Calculated properties

We ran PET-OMat-S (machine-learned potential) on WMo3 (space group C2/m) (-1% biaxial strain in the (010) plane) and found that its energy relative to the unstrained structure is 4.447 meV per atom and its ⟨σ∥⟩ (tension positive) is -4.569 GPa. When Fe3Ni3Si2 (space group Pmmm) (+2% biaxial strain parallel to (100)) is calculated with MACE-MPA-0 (machine-learned potential), the energy relative to the unstrained structure is 2.911 meV per atom and the ⟨σ∥⟩ (tension positive) is 2.020 GPa. When perovskite CsCdF3 (uniaxial strain ∥ [001]: +3.6%) is calculated with r²SCAN, the energy relative to the unstrained structure is 5.783 meV per atom and the σ (uniaxial, tension positive) is 2.974 GPa. When HfVN2 (space group P-6m2) (+1.2% biaxial strain parallel to (0001)) is calculated with PET-OMat-S (machine-learned potential), the energy relative to the unstrained structure is 4.353 meV per atom and the ⟨σ∥⟩ (tension positive) is 5.667 GPa.